Simulation summary

## MnHfO3 in R3c, no. 161, neutral V_Hf center, calculated in a cell of 40 atoms
LDA results
mean outward shift of the defect site's first shell of neighbours: 0.198 Å
largest shift of a host atom: 0.470 Å

## GeSiN2O in Cm, no. 8, neutral V_N center (next to 1 Ge and 2 Si), calculated in a cell of 30 atoms
PBEsol results
mean outward shift of the defect site's first shell of neighbours: -0.065 Å
largest shift of a host atom: 0.420 Å

## Ag3Pd in Pm-3m, no. 221, neutral V_Pd center, calculated in a cell of 32 atoms
PBE results
mean outward shift of the defect site's first shell of neighbours: -0.015 Å
largest shift of a host atom: 0.015 Å

## Li2AgIn in F-43m, no. 216, neutral In_Ag center, calculated in a cell of 32 atoms
r²SCAN results
mean outward shift of the defect site's first shell of neighbours: 0.071 Å
largest shift of a host atom: 0.073 Å

## Sn3Ge6Si in Cm, neutral Sn vacancy (site 3 of 3), 30-atom cell
PBE results
mean outward shift of the defect site's first shell of neighbours: -0.494 Å
largest shift of a host atom: 0.524 Å

## IrWO5 in Amm2, no. 38, neutral Ir_W center, calculated in a cell of 28 atoms
PBE results
mean outward shift of the defect site's first shell of neighbours: 0.034 Å
largest shift of a host atom: 0.504 Å

## cubic potassium hexafluorosilicate, neutral V_K center, calculated in a cell of 36 atoms
r²SCAN results
mean outward shift of the defect site's first shell of neighbours: 0.074 Å
largest shift of a host atom: 0.079 Å

## TaAsP in C2/m, no. 12, neutral V_Ta center, calculated in a cell of 36 atoms
r²SCAN results
mean outward shift of the defect site's first shell of neighbours: 0.038 Å
largest shift of a host atom: 0.203 Å

## Al4P3As in Cm, no. 8, neutral V_As center, calculated in a cell of 32 atoms
PBEsol results
mean outward shift of the defect site's first shell of neighbours: -0.258 Å
largest shift of a host atom: 0.450 Å

## GeSi2N4 in Pm, no. 6, neutral V_N center (site 6 of 8), calculated in a cell of 28 atoms
r²SCAN results
mean outward shift of the defect site's first shell of neighbours: -0.112 Å
largest shift of a host atom: 0.117 Å

## Pb2ZrTiO6 in Pmm2, neutral O vacancy (next to 1 Ti and 1 Zr), 30-atom cell
PBE results
mean outward shift of the defect site's first shell of neighbours: 0.065 Å
largest shift of a host atom: 0.302 Å

## Mg2Zr3O8 in P6_3mc, no. 186, neutral V_Zr center, calculated in a cell of 26 atoms
r²SCAN results
mean outward shift of the defect site's first shell of neighbours: 0.198 Å
largest shift of a host atom: 0.565 Å

## MgSn2Br6 in P-31m, no. 162, neutral V_Sn center, calculated in a cell of 27 atoms
PBEsol results
mean outward shift of the defect site's first shell of neighbours: -0.039 Å
largest shift of a host atom: 0.475 Å

## BaIn2SiGe in I4mm, no. 107, neutral Ba_In center, calculated in a cell of 25 atoms
PBEsol results
mean outward shift of the defect site's first shell of neighbours: 0.130 Å
largest shift of a host atom: 0.220 Å

## Ag3Cu2In in P-6m2, no. 187, neutral V_In center, calculated in a cell of 24 atoms
PBE results
mean outward shift of the defect site's first shell of neighbours: -0.104 Å
largest shift of a host atom: 0.801 Å

## CuPt-ordered Ga2AsSb in R3m, neutral Sb vacancy, 28-atom cell
PBE results
mean outward shift of the defect site's first shell of neighbours: -0.322 Å
largest shift of a host atom: 0.633 Å